| Crystal | Space group | System | Theory | Remark | Result |
|---|---|---|---|---|---|
| alpha-Al2O3 | - | Ca-F pair (CaAl–FO), lowest-energy configuration for each charge state | r²SCAN | not checked against measurements | (0/−2) defect level above the top of the valence band 6.88 eV; pressure coefficient of the (0/-2) charge transition level with respect to the valence band edge 17 meV/GPa; d[EC − ε(0/-2)]/dP 33 meV/GPa |
| ordered Hf0.5Zr0.5O2 | P-1 | Ag interstitial (Ag(i)), chemically ordered alloy | DD-RSH-CAM | a lower state may be missing; the carriers may be the host's own; less sure for a partly filled d or f shell; this method missed its lab check | (+3/+2) defect level above the top of the valence band 1.66 eV; (+3/+2) defect level below the bottom of the conduction band 4.87 eV; (+2/+1) defect level above the top of the valence band 2.17 eV; (+2/+1) defect level below the bottom of the conduction band 4.36 eV; (+1/−1) defect level above the top of the valence band 5.49 eV; (+1/−1) defect level below the bottom of the conduction band 1.04 eV |
| cubic ordered Ga0.75Al0.25P | P-43m | Mn interstitial (Mn(i)), chemically ordered alloy | r2SCAN with HSE06 band edges | a lower state may be missing; less sure for a partly filled d or f shell | (+2/+1) defect level above the top of the valence band 1.19 eV; (+2/+1) defect level below the bottom of the conduction band 1.10 eV; (+1/0) defect level above the top of the valence band 1.76 eV; (+1/0) defect level below the bottom of the conduction band 0.53 eV |
| Se-substitutional Ru in freestanding ML 2H-MoSe2 | - | - | dielectric-dependent range-separated hybrid r2SCAN | such values missed their lab check | (+1/0) defect level above the top of the valence band 0.65 eV; (+1/0) defect level below the bottom of the conduction band 1.79 eV; ε(+1/0) − E_vac -5.33 eV; (0/−1) defect level above the top of the valence band 2.02 eV; (0/−1) defect level below the bottom of the conduction band 0.41 eV; ε(0/-1) − E_vac -3.96 eV |
| ZrSiO4 | I41/amd | N on O's site next to Y on Zr's site, in its lowest form at each charge | r²SCAN | the pair may not be bound; not checked against measurements | (0/−1) defect level above the top of the valence band 1.22 eV; pressure coefficient of the (0/-1) charge transition level with respect to the valence band edge 2 meV/GPa; d[EC − ε(0/-1)]/dP 26 meV/GPa |
| α-O2Te | P41212 | Ag interstitial (Ag(i)) | DD-RSH-CAM | a lower state may be missing; less sure for a partly filled d or f shell; the host's gap may be too wide; this method missed its lab check | (+2/+1) defect level above the top of the valence band 0.72 eV; (+2/+1) defect level below the bottom of the conduction band 4.25 eV; (+1/−1) defect level above the top of the valence band 3.14 eV; (+1/−1) defect level below the bottom of the conduction band 1.83 eV |
| monoclinic O2Zr | - | W dopant on a Zr site (WZr) | G0W0 from r2SCAN + r2SCAN relaxation energies | spin-orbit coupling matters here, and is left out; less sure for a partly filled d or f shell; a charge may not be stable; an unsure finite-size correction; the host's gap may be too narrow; not converged with the cell's size; not checked against measurements | (−3/−4) defect level above the top of the valence band 5.32 eV |
| orthorhombic HfO2 | Pca21 | Al-Ti pair (AlHf–TiHf), lowest-energy configuration for each charge state | DD-r2SCAN | the pair may not be bound; its two charges lie on unlike sites or axes; not checked against measurements | (−1/−2) defect level above the top of the valence band 4.36 eV; pressure coefficient of the (-1/-2) charge transition level with respect to the valence band edge 28 meV/GPa; d[EC − ε(-1/-2)]/dP -17 meV/GPa |
| antiferroelectric O3PbZr | - | Ge dopant on a Zr site (GeZr) | HSE06 | a charge may not be stable; the carriers may be the host's own; the host's gap is unsure | (+4/+3) defect level above the top of the valence band 0.23 eV; (+4/+3) defect level below the bottom of the conduction band 3.69 eV |
| additional rhodium atom in the amorphous Al3O3N matrix | - | energetically preferred site of each cell, arithmetic mean over cells | r2SCAN+rVV10 on r2SCAN geometries | not checked against measurements; a learned potential made the glass | (+3/+2) defect level above the top of the valence band 0.18 eV; (+2/+1) defect level above the top of the valence band 0.91 eV; (+1/0) defect level above the top of the valence band 2.17 eV; (0/−1) defect level above the top of the valence band 2.45 eV |
| tetragonal ordered In0.5Al0.5P | P-4m2 | Hf dopant on an In site (HfIn) | DD-RSH-CAM | spin-orbit coupling matters here, and is left out; less sure for a partly filled d or f shell; this method missed its lab check | (+1/0) defect level above the top of the valence band 1.84 eV; (+1/0) defect level below the bottom of the conduction band 0.54 eV |
| cubic ordered Ga0.875Al0.125As | F-43m | Na dopant on a Ga site (NaGa), ordered alloy, 24g Wyckoff site, 4-fold As coordination, average bond length 2.46 Å | DD-RSH-CAM | a lower state may be missing; spin-orbit coupling matters here, and is left out; may be too deep; a less sure level | (−1/−2) defect level above the top of the valence band 0.78 eV; (−1/−2) defect level below the bottom of the conduction band 0.92 eV |
| cubic La2O3 | - | P dopant on a La site (PLa), at the 8a Wyckoff position with 6 O nearest neighbours, average distance 2.45 Å | HSE06 | r2SCAN misplaces the host's 4f levels; the host's gap may be too narrow | (+2/0) defect level above the top of the valence band 3.38 eV; (+2/0) defect level below the bottom of the conduction band 1.57 eV |
| rutile O2Sn | - | S dopant on an O site (SO), total spin moment of 0 μB in the +6 charge state and 1 μB in the +5 charge state, with a metastable structure in the +5 charge state | r²SCAN | it has rearranged away from the named sites; one charge is never the lowest (negative U); the same atoms are lower as another defect; an unsure charge correction; this method missed its lab check | (+6/+5) defect level above the top of the valence band 0.66 eV; (+6/+5) defect level below the bottom of the conduction band 1.12 eV |
| diamond cubic Si | Fd-3m | Ga on Si's site next to In on Si's site, net spin 1 μB at charge -1 and 0 μB at charge -2 | HSE06 | the pair isn't bound at some charges | (−1/−2) defect level above the top of the valence band 1.10 eV; (−1/−2) defect level below the bottom of the conduction band 0.04 eV |
| wurtzite GaN | - | Be-vacancy pair (BeGa–VGa), total spin moment of 2 μB in the -2 charge state and 1 μB in the -3 charge state | HSE06 | the pair isn't bound at some charges | (−2/−3) defect level above the top of the valence band 2.15 eV; (−2/−3) defect level below the bottom of the conduction band 1.06 eV |